DFT results

crystal, symmetry, case, theory, remark, result
Ge1 Hf2 O8 Ti1, P2, -1.5% uniaxial strain along [001], DFT (PBEsol), -, cell volume per atom 12.4 Å3/atom
zinc-blende SnC, F-43m, -, GW (G₀W₀@PBE), -, calculated Eg^dir 1.331 eV
Si3H, -, "sheet, -2% biaxial strain in its plane", PET-MAD-S 1.6 (machine-learned potential), -, energy difference ΔE with respect to the unstrained lattice 8.254 meV per atom; average in-plane stress (tensile positive) -4.302 N/m
C2 Si1 Zr1, R3m, -, PET-MAD-S 1.6 (machine-learned potential), doubtful: the cell is unstable against strain in DFT, elastic stiffness coefficient c44 29.60 GPa; νH 0.325; longitudinal wave speed cL in a polycrystal 7.351 km s⁻¹; shear sound speed (polycrystalline) 3.747 km s⁻¹; Debye temperature from elastic constants 526.1 K
NiAs-type CuSn, -, -, r2SCAN meta-GGA, without LO-TO splitting, top zone-centre optical mode 230 cm-1
Au1 Cd1 Li1 Sn1, F-43m, -, DFT (PBEsol), -, electronic density of states near the Fermi level (within about 0.2 eV) 0.251 states/eV per atom
Br1 Cu2 N2 Nb1, P-6m2, -, DFT-LDA, -, cell volume per atom 12.5 Å3/atom
ordered ZnIn0.5Al1.5O4, Cm, -, DFT-LDA, doubtful: it includes the strain energy of another functional's geometry, formation enthalpy -2.40 eV/atom
Cs2Na2Sb2O5, Cm, +2% biaxial strain in the (010) plane, MACE-MPA-0 (machine-learned potential), -, cell volume per atom 26.6 Å3/atom
FeSi (iron monosilicide), F-43m, -, HSE06 hybrid DFT, -, max. atomic spin moment ms 2.705 μ_B
As1 I1 Pd1 Pt1, P3m1, -, DFT (PBEsol), -, cell volume per atom 20.4 Å3/atom
ordered PbGe0.5Si0.5O4, Pm, -, MACE-MPA-0 (machine-learned potential), -, frequency of the lowest Γ-point optical mode (negative values denote imaginary frequencies) 75.69 cm-1